Calculated properties

formula	case	theory	d_TS(B–Si) of the bond formed in the reaction [Å]	d_TS(Cl–Si) of the bond formed in the reaction [Å]	transition-state distance of the cleaved Si-Si bond [Å]	lower limit on the imaginary-mode wavenumber at the TS [cm^-1]
H/Si(100)-(2×1) at one H per dimer atom	reaction BCl3 → BCl2* + Cl*, surface cell area 1.18 nm²	r2SCAN+rVV10	2.94	2.18	2.79	171